Crystal & Space group & Case & Theory & Remark & Result \\
\hline
Ir & Fm-3m & sheared along [-1-12] on (111), cell otherwise free to relax & r2SCAN meta-GGA & this method missed its lab check; in r2SCAN an instability sets in before the peak & theoretical shear strength at the first true-stress peak 30.5 GPa; τ$_{ideal}$/G 0.143 \\
Si & Fd-3m & ordered alloy with Ge substituting for 1 of 16 Si atoms, cell formula Si$_{15}$Ge, SG F-43m, charge 0, shear plane (111), shear direction [11-2], other σ$_{ij}$ = 0 & r2SCAN meta-GGA & not checked against measurements; earlier instabilities weren't tested & theoretical shear strength at the first true-stress peak 9.24 GPa; engineering shear strain at peak shear stress 38.5 %; relative change in ideal shear strength τ$_{max}$ vs. the pure host -2.3 % \\
SiC & F-43m & sheared along [1-10] on (111), cell otherwise free to relax & RPBE & the same calculation in r2SCAN missed its lab check & theoretical shear strength at the first true-stress peak 30.6 GPa \\
TiSi$_2$ & Fddd & C54-type structure, setting with b < a < c, sheared along [100] on the (001) plane, remaining stresses relaxed to zero & r2SCAN meta-GGA & this method missed its lab check & theoretical shear strength at the first true-stress peak 16.3 GPa; τ$_{ideal}$/G 0.207 \\
Si3N4 & P63/m & β-Si3N4-type structure, in shear on (10-10) along [-12-10], other stresses relaxed & DFT (PBEsol) & the same calculation in r2SCAN missed its lab check; the crystal gives way abruptly & theoretical shear strength at the first true-stress peak 23.7 GPa \\
Mo & Im-3m & sheared along [-1-11] on (123), cell otherwise free to relax & RPBE & the same calculation in r2SCAN missed its lab check & theoretical shear strength at the first true-stress peak 14.8 GPa \\
NiAl & Pm-3m & in shear on (112) along [-1-11], other stresses relaxed & DFT (PBEsol) & the same calculation in r2SCAN missed its lab check & theoretical shear strength at the first true-stress peak 8.33 GPa \\
AlN & P6$_3$mc & ordered alloy with Mg substituting for 1 of 8 Al atoms, B4 parent lattice, cell formula Al$_7$MgN$_8$, cell symmetry P3m1, total charge 0, shear plane (10-10), shear direction [-12-10], all other stresses zero & HSE06 on r2SCAN geometries & not checked against measurements; earlier instabilities weren't tested & estimated ideal shear strength (ISS) at the peak strain from r2SCAN 14.5 GPa \\
GaAs & F-43m & shear plane (111), shear direction [11-2], isotropic tension held at 2 GPa, remaining stresses relaxed, with the hydrostatically expanded crystal as the stress and strain reference & RPBE & not checked against measurements; another distortion may set in much earlier & theoretical shear strength at the first true-stress peak 5.41 GPa; engineering shear strain at peak shear stress 35 % \\
WSi$_2$ & I4/mmm & C11b phase, pure shear stress on the (010) plane in the [100] direction & DFT (PBEsol) & the same calculation in r2SCAN missed its lab check; in r2SCAN an instability sets in before the peak & theoretical shear strength at the first true-stress peak 37.1 GPa \\
NbLiO$_3$ & R3c & LiNbO$_3$-type phase, under pure shear stress on (01-12) along [0-111] & RPBE & the same calculation in r2SCAN missed its lab check & theoretical shear strength at the first true-stress peak 5.34 GPa \\
Pt & Fm-3m & sheared along [001] on (110), cell otherwise free to relax & RPBE & the same calculation in r2SCAN missed its lab check; sensitive to the electronic smearing; in r2SCAN an instability sets in before the peak & theoretical shear strength at the first true-stress peak 5.45 GPa \\
ZrB$_2$ & P6/mmm & AlB$_2$-type phase, under pure shear stress on (11-22) along [-1-123] & DFT (PBEsol) & the same calculation in r2SCAN missed its lab check & theoretical shear strength at the first true-stress peak 42.6 GPa \\
Al$_2$O$_3$ & R-3c & corundum structure, (01-12)[0-111] shear, all other stress components relaxed & RPBE & the same calculation in r2SCAN missed its lab check & theoretical shear strength at the first true-stress peak 23.1 GPa \\
HfO$_2$ & P2$_1$/c & baddeleyite structure, a < b < c, β = 100°, (110)[00-1] shear, all other stress components relaxed & HSE06 on r2SCAN geometries & the same calculation in r2SCAN missed its lab check & estimated ideal shear strength (ISS) at the peak strain from r2SCAN 7.85 GPa \\
TiN & Fm-3m & under a constant hydrostatic tension of 2 GPa, in shear on (110) along [1-10], other stresses relaxed, stress and strain counted from the hydrostatic state & DFT (PBEsol) & not checked against measurements; in r2SCAN an instability sets in before the peak & theoretical shear strength at the first true-stress peak 30.6 GPa; engineering shear strain at peak shear stress 21 % \\
ZnO & P6$_3$mc & hexagonal wurtzite, shear plane (11-20), shear direction [0001], cell otherwise free to deform & DFT (PBEsol) & the same calculation in r2SCAN missed its lab check; in r2SCAN an instability sets in before the peak & theoretical shear strength at the first true-stress peak 9.83 GPa \\
C & Fd-3m & relaxed (111)[11-2] shear, constant hydrostatic P = 8 GPa, stress and strain measured from the pressurized state & DFT (PBEsol) & not checked against measurements & theoretical shear strength at the first true-stress peak 94.7 GPa; engineering shear strain at peak shear stress 31.5 % \\
Ge & Fd-3m & sheared along [110] on (001), cell otherwise free to relax & HSE06 on r2SCAN geometries & the same calculation in r2SCAN missed its lab check; a rough estimate, from a coarse k-mesh & estimated ideal shear strength (ISS) at the peak strain from r2SCAN 12.9 GPa \\
Cu & Fm-3m & sheared along [001] on (110), cell otherwise free to relax & DFT (PBEsol) & the same calculation in r2SCAN missed its lab check; in r2SCAN an instability sets in before the peak & theoretical shear strength at the first true-stress peak 16.9 GPa \\
RuAl & Pm-3m & in shear on (123) along [-1-11], other stresses relaxed & RPBE & the same calculation in r2SCAN missed its lab check; in r2SCAN an instability sets in before the peak & theoretical shear strength at the first true-stress peak 15.0 GPa \\
Au & Fm-3m & sheared along [1-10] on (110), cell otherwise free to relax & RPBE & the same calculation in r2SCAN missed its lab check; so low a stress is rough, and there may be a later peak & theoretical shear strength at the first true-stress peak 0.73 GPa \\
MgO & Fm-3m & sheared along [1-10] on (111), cell otherwise free to relax & HSE06 on r2SCAN geometries & the same calculation in r2SCAN missed its lab check; in r2SCAN an instability sets in before the peak & estimated ideal shear strength (ISS) at the peak strain from r2SCAN 18.5 GPa \\
TaLiO$_3$ & R3c & LiNbO$_3$-type phase, under pure shear stress on (01-12) along [01-1-1] & DFT (PBEsol) & the same calculation in r2SCAN missed its lab check; the crystal gives way abruptly & theoretical shear strength at the first true-stress peak 9.87 GPa \\